Computed values

## CoPbGe (space group #216)
DFT (r2SCAN) results
total magnetic moment per atom: 0.00 Bohr magnetons per atom

## Sc4Bi3Se (space group #65)
DFT (PBEsol) results
total magnetic moment per atom: 0.00 Bohr magnetons per atom

## Ho2Ir5B4 (space group #69)
r²SCAN+rVV10 results
remark: 4f moments left out
total magnetic moment per atom: 0.00 Bohr magnetons per atom

## AgTaWO6 (space group #146)
hybrid DFT (HSE06) results
total magnetic moment per atom: 0.00 Bohr magnetons per atom